DFT results

At the r²SCAN level, a vanadium-on-Hf substitution in monoclinic hafnium oxide (charge +1) shows a distance from V to O (the 7th nearest O) of 2.36 Å and a stretching force constant between V and O (the 7th nearest O) of -4.0 eV/Å².